Calculated properties

- KUNbO6 (space group Pnma): DFT (r2SCAN) calculated energy gap 2.40 eV
- Fe$_2$BaSe$_4$ (space group #87): hybrid DFT (HSE06) calculated energy gap 1.88 eV
- SnGa$_2$BaSe$_6$ (space group #15): r²SCAN+rVV10 calculated energy gap 1.02 eV [experiment: SnGa2BaSe6 (trigonal, R3): band gap 1.95 eV]
- WKTeO$_6$ (space group #163): hybrid DFT (HSE06) calculated energy gap 0.00 eV
- K2NbF7 (space group P21/c): DFT (r2SCAN) calculated energy gap 5.44 eV
- EuLiO$_2$ (space group #62): hybrid DFT (HSE06) calculated energy gap 3.28 eV
- face-centered cubic samarium: DFT (r2SCAN) (remark: 4f levels left out) calculated energy gap 0.00 eV [experiment: Sm (α, R-3m): band gap 0 eV (a metal, no gap)]
- TmSmRb$_2$O$_4$ (space group #10): hybrid DFT (HSE06) (remark: 4f levels left out) calculated energy gap 4.87 eV